PBEsol on HSE06 geometries gives the vacancy–Mg complex (VGa–MgGa) in alpha-gallium nitride (charge -1, spin 3/2, about C1 symmetry, nucleus: Ga with 4 N at 1.93 to 1.95 Å, 5.15 Å from the atom with the most spin) (remark: the sign means little, as η is near 1) a quadrupole coupling eQVzz/h of ⁶⁹Ga of -8.69 MHz. DD-PBE0 on HSE06 geometries gives Mg on Zn's site next to a vacancy of Zn in InGaZnO4 [P2/m] (Ga and Zn ordered in rows, charge -1, spin 1/2, about C1 symmetry, nucleus: Ga with 5 O at 1.87 to 2.15 Å, 1.89 Å from the atom with the most spin) (remark: this charge is never the stable one) a quadrupole coupling eQVzz/h of ⁶⁹Ga of -11.6 MHz and a net spin on the atom (in its Voronoi cell) of -0.009 electrons. DD-PBE0 on HSE06 geometries predicts that a missing Ga atom (VGa) in β-gallium oxide (charge -2, spin 1/2, on the Ga site with 4 O at a mean 1.84 Å, about Cs symmetry, nucleus: Ga with 4 O at 1.82 to 1.87 Å, 3.26 Å from the atom with the most spin, mean of 2 alike) (remark: the state is in doubt) has a quadrupole coupling eQVzz/h of ⁶⁹Ga of 15.1 MHz and a net spin on the atom (in its Voronoi cell) of -0.001 electrons.